crystal  space group  theory  result
Mg2Rh5ZnB2  P4/mbm  DFT-r2SCAN  mean Bader basin volume (Mg) 5.3 Å³; mean Bader basin volume (Rh) 18.1 Å³; mean Bader basin volume (Zn) 11.2 Å³; mean Bader basin volume (B) 7.2 Å³
Y4W2Al3C3  C2/c  DFT-r2SCAN  mean Bader basin volume (Y) 15.1 Å³; mean Bader basin volume (W) 18.9 Å³; mean Bader basin volume (Al) 23.5 Å³; mean Bader basin volume (C) 14.3 Å³
C13H13NOS  P21  r²SCAN+rVV10  mean Bader basin volume (C) 10.5 Å³; mean Bader basin volume (H) 6.6 Å³; mean Bader basin volume (O) 17.7 Å³; mean Bader basin volume (N) 11.2 Å³; mean Bader basin volume (S) 29.3 Å³
Sr3Fe2OsO9  P-3m1  r²SCAN+U  mean Bader basin volume (Sr) 15.8 Å³; mean Bader basin volume (Fe) 7.2 Å³; mean Bader basin volume (Os) 9.6 Å³; mean Bader basin volume (O) 12.4 Å³
Rb4CaPu3O12  Im-3m  r²SCAN+U  mean Bader basin volume (Rb) 22.4 Å³; mean Bader basin volume (Ca) 12.3 Å³; mean Bader basin volume (Pu) 13.8 Å³; mean Bader basin volume (O) 14.7 Å³
In5Ga2Sn2  C2/m  DFT-r2SCAN  mean Bader basin volume (In) 26.2 Å³; mean Bader basin volume (Ga) 22.0 Å³; mean Bader basin volume (Sn) 30.0 Å³
La4Y3ScSe8  R-3m  r²SCAN+rVV10  mean Bader basin volume (La) 23.7 Å³; mean Bader basin volume (Y) 15.8 Å³; mean Bader basin volume (Sc) 12.2 Å³; mean Bader basin volume (Se) 31.4 Å³
K4AgCu3F12  I4/mmm  r²SCAN+U  mean Bader basin volume (K) 18.5 Å³; mean Bader basin volume (Ag) 14.3 Å³; mean Bader basin volume (Cu) 8.5 Å³; mean Bader basin volume (F) 13.8 Å³
PuNi2Si2  I4/mmm  DFT-r2SCAN  mean Bader basin volume (Pu) 19.1 Å³; mean Bader basin volume (Ni) 13.3 Å³; mean Bader basin volume (Si) 14.6 Å³
CsSn2(AsO4)3  R-3c  DFT-r2SCAN  mean Bader basin volume (Cs) 33.9 Å³; mean Bader basin volume (Sn) 9.7 Å³; mean Bader basin volume (As) 7.5 Å³; mean Bader basin volume (O) 16.5 Å³
CaAgIn6  P4/mmm  DFT-r2SCAN  mean Bader basin volume (Ca) 18.1 Å³; mean Bader basin volume (Ag) 22.4 Å³; mean Bader basin volume (In) 28.7 Å³
lithiophilite (lithium manganese(II) phosphate)  -  r²SCAN+U  mean Bader basin volume (Li) 3.1 Å³; mean Bader basin volume (Mn) 10.4 Å³; mean Bader basin volume (P) 2.8 Å³; mean Bader basin volume (O) 14.7 Å³
TiMn6Si6  P6/mmm  DFT-r2SCAN  mean Bader basin volume (Ti) 10.3 Å³; mean Bader basin volume (Mn) 10.8 Å³; mean Bader basin volume (Si) 14.8 Å³
Ni4Pd3Pt2  C2/m  DFT-r2SCAN  mean Bader basin volume (Ni) 10.5 Å³; mean Bader basin volume (Pd) 14.6 Å³; mean Bader basin volume (Pt) 17.1 Å³
Ca3N4  C2/m  DFT-r2SCAN  mean Bader basin volume (Ca) 12.9 Å³; mean Bader basin volume (N) 17.3 Å³
La2ScPt4Ga3  P-4m2  DFT-r2SCAN  mean Bader basin volume (La) 21.5 Å³; mean Bader basin volume (Sc) 11.2 Å³; mean Bader basin volume (Pt) 25.2 Å³; mean Bader basin volume (Ga) 15.2 Å³
YMg5Pt6  P2/m  DFT-r2SCAN  mean Bader basin volume (Y) 12.9 Å³; mean Bader basin volume (Mg) 5.3 Å³; mean Bader basin volume (Pt) 26.4 Å³
Li2Cu3(SeO3)2(SeO4)2  C2/c  r²SCAN+U  mean Bader basin volume (Li) 3.3 Å³; mean Bader basin volume (Cu) 10.0 Å³; mean Bader basin volume (Se) 11.6 Å³; mean Bader basin volume (O) 15.0 Å³
YRh2Ga  R-3m  DFT-r2SCAN  mean Bader basin volume (Y) 15.2 Å³; mean Bader basin volume (Rh) 20.1 Å³; mean Bader basin volume (Ga) 13.5 Å³
Ba5Cr3O12F  P63  r²SCAN+U  mean Bader basin volume (Ba) 24.6 Å³; mean Bader basin volume (Cr) 7.7 Å³; mean Bader basin volume (O) 16.8 Å³; mean Bader basin volume (F) 19.8 Å³
Ta6VMo  I4/mmm  DFT-r2SCAN  mean Bader basin volume (Ta) 17.8 Å³; mean Bader basin volume (V) 12.5 Å³; mean Bader basin volume (Mo) 18.9 Å³
Rb3NiF7  P4/mbm  r²SCAN+U  mean Bader basin volume (Rb) 24.9 Å³; mean Bader basin volume (Ni) 6.0 Å³; mean Bader basin volume (F) 14.7 Å³
SrSn2GeBr8  P2/m  r²SCAN+rVV10  mean Bader basin volume (Sr) 19.7 Å³; mean Bader basin volume (Sn) 23.5 Å³; mean Bader basin volume (Ge) 17.8 Å³; mean Bader basin volume (Br) 39.5 Å³
GdNiSb2  P4/nmm  DFT-r2SCAN  mean Bader basin volume (Gd) 18.2 Å³; mean Bader basin volume (Ni) 14.4 Å³; mean Bader basin volume (Sb) 28.9 Å³
Li3GaSiO5  Pna21  DFT-r2SCAN  mean Bader basin volume (Li) 3.0 Å³; mean Bader basin volume (Ga) 8.5 Å³; mean Bader basin volume (Si) 2.8 Å³; mean Bader basin volume (O) 16.2 Å³
Bi12AlO20  I23  DFT-r2SCAN  mean Bader basin volume (Bi) 19.3 Å³; mean Bader basin volume (Al) 3.6 Å³; mean Bader basin volume (O) 14.1 Å³
La12Zn5Sn  Immm  DFT-r2SCAN  mean Bader basin volume (La) 31.1 Å³; mean Bader basin volume (Zn) 28.4 Å³; mean Bader basin volume (Sn) 46.6 Å³
BaBAsO5  P3121  DFT-r2SCAN  mean Bader basin volume (Ba) 23.7 Å³; mean Bader basin volume (B) 1.2 Å³; mean Bader basin volume (As) 7.9 Å³; mean Bader basin volume (O) 15.5 Å³
Sc4Mo2Ge3C3  C2/c  DFT-r2SCAN  mean Bader basin volume (Sc) 10.2 Å³; mean Bader basin volume (Mo) 14.4 Å³; mean Bader basin volume (Ge) 23.1 Å³; mean Bader basin volume (C) 13.5 Å³
CaMgPd2Ga2  P-3m1  DFT-r2SCAN  mean Bader basin volume (Ca) 14.7 Å³; mean Bader basin volume (Mg) 5.8 Å³; mean Bader basin volume (Pd) 26.2 Å³; mean Bader basin volume (Ga) 20.7 Å³
DyGaO3  Pnma  DFT-r2SCAN  mean Bader basin volume (Dy) 12.8 Å³; mean Bader basin volume (Ga) 6.8 Å³; mean Bader basin volume (O) 11.7 Å³
CaAgGe2O6  C2/c  DFT-r2SCAN  mean Bader basin volume (Ag) 17.2 Å³; mean Bader basin volume (Ca) 11.5 Å³; mean Bader basin volume (Ge) 8.0 Å³; mean Bader basin volume (O) 15.4 Å³